Calculated properties

Ti2WRh (P4/mmm); vdW-DF-cx; formation energy -0.46 eV/atom